Computed values

According to SCAN+rVV10, nickel on the gallium site (Ni_Ga) in wurtzite GaP in P63mc (1 in 18) (remark: doubtful: the moment doesn't fit the electron count, so bands are partly filled on this k-mesh) has a total spin moment per cell of 2.237 μB and a max. atomic spin moment ms of 1.121 μB.
According to DFT-PBEsol, a neutral Cu vacancy (next to 8 Pd and 4 Sn) in Pd2CuSn in Pmmm (32-atom cell) has a density of states N(E) averaged over approximately EF ± 0.4 eV of 0.439 states/eV per atom.
According to vdW-DF-cx, the (100) surface of LaIr2In2 in I4/mmm (4.3 Å film) (remark: doubtful) has an electron work function of 3.56 eV.
According to DFT-PBEsol, the Mg2C3(001) surface in Pnnm (5.6 Å film) has a conduction band minimum below the vacuum level of 2.70 eV.
At the HISS level, the Pt2Te(0001) surface in P63/mmc (13.0 Å film) shows a density of states N(E) averaged over approximately EF ± 0.2 eV of 0.235 states/eV per atom.
At the MACE-MPA-0 (machine-learned potential) level, Sr4ZnIn3 in P4/mmm shows a bulk modulus B of 28 GPa.
At the DFT (r2SCAN) level, the (101) surface of ThAsS in P4/nmm (7.2 Å film) shows an electron work function of 4.29 eV.
At the TM level, iodine on the selenium site (I_Se) (site 2 of 2) in Y8GaSe4S3 in R-3m (6.25% I) shows a density of states N(E) averaged over approximately EF ± 0.4 eV of 0.400 states/eV per atom.
According to HSE12, YTa7Se4 in Amm2 (middle pair) has a density of states N(E) averaged over approximately EF ± 0.4 eV of 0.345 states/eV per atom.
At the optB88-vdW level, a sheet of WMoSe2Te2 in Cm (3 layers) (remark: doubtful) shows an E_vac − E_VBM of 4.93 eV.
At the DFT (r2SCAN) level, aluminum on the zinc site (Al_Zn) (site 2 of 2) in CdZn3O4 in Pmm2 (1 in 12) shows a lattice parameter along the a axis of 3.289 Å, a cell parameter along the b axis of 6.733 Å, a cell length c of 4.625 Å, an average distance from the dopant site to its 4 nearest neighbors of 1.793 Å and a change in cell volume per atom of -0.513 %.
At the DFT-PBEsol level, Zn substituting for Ta in double perovskite Sr2AlTaO6 in Fm-3m (1 in 4) shows a max. atomic spin moment ms of 0.255 μB.